## K₂RbSb₃Sn (space group No. 8), (010) surface, 8.6 Å thick film
HSE06 hybrid DFT results
remark: doubtful: it includes the strain energy of another functional's geometry
surface energy γ: 0.36 J m⁻²

## Al₆Rh₅Ru (space group No. 71), (001) surface, 12.6 Å thick film
r2SCAN+D3(BJ)-ATM results
surface energy γ: 2.49 J m⁻²

## Y2ScAlO6 (space group P21/c), (010) surface, 8.3 Å film
HSE06 hybrid DFT results
surface energy γ: 1.39 J m⁻²

## Mg₃Pd (space group No. 194), (11-20) surface, 4.6 Å thick film
HSE06 hybrid DFT results
remark: doubtful: it includes the strain energy of another functional's geometry
surface energy γ: 0.78 J m⁻²

## CoNiSi₄ (space group No. 59), (100) surface, 7.5 Å thick film
DFT (PBEsol) results
surface energy γ: 1.77 J m⁻²

## Sr3Au2Ga4 (space group C2/m), (010) surface, 6.7 Å film
r2SCAN meta-GGA results
surface energy γ: 0.89 J m⁻²

## TaNbWMo (space group F-43m), (110) surface, 9.1 Å film
DFT (PBEsol) results
surface energy γ: 2.96 J m⁻²

## Co₂Ni₆Pd (space group No. 12), (001) surface, 21.3 Å thick film
SevenNet-l3i5 (machine-learned potential) results
surface energy γ: 2.75 J m⁻²

## Au₅Cu (space group No. 189), (10-10) surface, 8.5 Å thick film
r2SCAN+SOC results
surface energy γ: 1.13 J m⁻²

## Au3O4 (space group P21/c), (010) surface, 13.6 Å film
HSEsol results
remark: doubtful: it includes the strain energy of another functional's geometry
surface energy γ: 0.88 J m⁻²

## AlInTi₂ (space group No. 123), (110) surface, 8.1 Å thick film
DFT (PBEsol) results
surface energy γ: 1.60 J m⁻²

## TaV₅W₆ (space group No. 71), (001) surface, 13.0 Å thick film
r2SCAN meta-GGA results
surface energy γ: 3.19 J m⁻²